tetragonal perovskite BaTiO3
functional: DFT (PBEsol)
remark: doubtful: it includes the strain energy of another functional's geometry
ΔE relative to C2221: -6.81 meV atom⁻¹